a single Zn adatom at a close-packed step of fcc Co(100) was studied in transition-state theory on RPBE (remark: the same calculation in r2SCAN+rVV10 missed its lab check on barriers), where its rate constant k(25 °C) per path for descent of the step by hopping equals 8.9e+06 s⁻¹, its rate constant k(100 °C) per path for descent of the step by hopping equals 1.2e+08 s⁻¹, its rate constant k(250 °C) per path for descent of the step by hopping equals 2.5e+09 s⁻¹ and its rate constant k(400 °C) per path for descent of the step by hopping equals 1.3e+10 s⁻¹.
Within transition-state theory on PBEsol with r2SCAN+rVV10's prefactor, Al adatom at a close-packed Pt(100) step (remark: the same calculation in r2SCAN+rVV10 missed its lab check on barriers) is found to have a rate constant k(25 °C) per path for descent of the step by hopping of 7.1e-10 s⁻¹, a rate constant k(100 °C) per path for descent of the step by hopping of 1.9e-05 s⁻¹, a rate constant k(250 °C) per path for descent of the step by hopping of 2.2 s⁻¹ and a rate constant k(400 °C) per path for descent of the step by hopping of 1400 s⁻¹.
Within transition-state theory on RPBE, Ta adatom at a close-packed Ni(100) step (remark: the same calculation in r2SCAN+rVV10 missed its lab check on barriers; the adatom is metastable, as it's lower once it enters or rearranges the surface) is found to have a rate constant k(25 °C) per path for descent of the step by hopping of 1e-20 s⁻¹, a rate constant k(100 °C) per path for descent of the step by hopping of 3.4e-14 s⁻¹, a rate constant k(250 °C) per path for descent of the step by hopping of 9e-07 s⁻¹ and a rate constant k(400 °C) per path for descent of the step by hopping of 0.012 s⁻¹.